Computed values

Calculations on Ca3SbN (Pm-3m) (temperature: 300, doping: 20) with r²SCAN yield a complexity factor Nv*K* at an electron doping level of 10²⁰ cm⁻³ and T = 300 K of 2.0, a thermoelectric power factor (PF) anisotropy ratio, best/worst axis, with electron doping optimized for the best axis (T = 300 K) of 1.0, a Fermi surface complexity factor at 300 K for a hole concentration of 10²⁰ cm⁻³ of 1.3 and a best-to-worst-axis S²σ ratio at 300 K, at the hole concentration that maximizes the best-axis S²σ of 1.0.